Computed values

Calculations on tetragonal SrCu2S2 (No. 139) with r²SCAN yield a cell volume per atom of 17.8 A^3/atom.
With GGA-PBEsol, we obtain for rhombohedral Li4SrAs2 (No. 166) a cell volume per atom of 18.7 A^3/atom.
Calculations on monoclinic NaGaAs (No. 12) with BEEF-vdW yield a cell volume per atom of 24.3 A^3/atom.
Calculations on NbWHfC3 (P3m1) with rev-vdW-DF2 yield a cell volume per atom of 14.1 A^3/atom.
With r2SCAN+D3(BJ)-ATM, we obtain for monoclinic Ca2SbN3 (No. 15) a cell volume per atom of 15.7 A^3/atom.
Calculations on monoclinic Ba4AsSe2F (No. 10) with r²SCAN yield a cell volume per atom of 34.5 A^3/atom.
With r2SCAN+D3(BJ)-ATM, we obtain for Hg4SSe2Te (Pmm2) a cell volume per atom of 29.6 A^3/atom.
Calculations on orthorhombic KBa2BiO5 (No. 71) (under biaxial strain of -1% in the (010) plane) with r²SCAN yield a cell volume per atom of 18.6 A^3/atom.